Computed values

compound & symmetry & system & functional & remark & electron effective mass [electron masses] \\
\hline
trigonal LaO3Sc & P3m1 & under 2 GPa & revPBE & - & 1.03 \\
RbTlMg2F6 & P4/mmm & - & PBEsol & doubtful & 0.67 \\
CsCNS & Pnma & - & r2SCAN & - & 0.87 \\
wolframite-type MgO4W & P2/c & (010) in-plane biaxial strain of -3%, no out-of-plane cell relaxation & mBJ & - & 2.31 \\
orthorhombic ordered Sn0.25Ge0.25Si0.5O2 & Cmm2 & -3% (001) biaxial strain & LAK & - & 0.35 \\
epsilon-Ag2V4O11 & C2/m & +1.5% uniaxial strain along [001] & PBE & doubtful & 1.45 \\
orthorhombic In2Se4Zn & Aem2 & +1.2% (001) biaxial strain & SCAN & - & 0.13 \\
orthorhombic F6NaTlZn2 & Pmm2 & under 2.5 GPa & PBE & - & 0.61 \\
hexagonal Cs2Se & P63/mmc & under 1 GPa & rVV10 & - & 0.28 \\
In2GaAlO6 & Cm & - & LDA & - & 0.23 \\
triclinic AsGa3In2N4 & P1 & +1.6% strain applied along the [001] axis & r2SCAN & - & 0.06 \\
trigonal N4Sn3 & P31c & - & PBEsol & - & 0.09 \\
AgAlS2 & P3m1 & +1% uniaxial strain along [1-100] & PBE+D3(BJ) & - & 0.20 \\
ordered GeS0.5Se0.5 & - & ultrathin sheet, isotropic in-plane strain of -1% & PBE & doubtful & 0.18 \\
tetragonal ordered BaZr0.5Ti0.5O3 & P4/mmm & -2.4% (001) biaxial strain & PBEsol & - & 0.56 \\
Sn3GeSi2N8 & Pm & at 2 GPa & LDA & - & 0.30 \\
hexagonal CFKO3Sr & P-6m2 & - & PBEsol & - & 0.59 \\
Pb5Zr3Ti2O15 & R3m & - & PBE & doubtful & 1.30 \\
scheelite-type GeHfO4 & - & - & rev-vdW-DF2 & - & 0.73 \\
monoclinic AgAsHgO3 & Cc & - & PBEsol & - & 2.38 \\
cubic BiLi3 & - & -1.2% (001) biaxial strain & PBEsol & - & 0.35 \\
MgZnW2O8 & P2 & +1% biaxial strain in the (001) plane & PBE & - & 1.59 \\
monoclinic La2LuO6Y & Pm & (100) in-plane biaxial strain of +1.6%, no out-of-plane cell relaxation & PBE & - & 1.44 \\
orthorhombic AlB5N6 & Amm2 & under 2 GPa & rev-vdW-DF2 & doubtful & 0.87 \\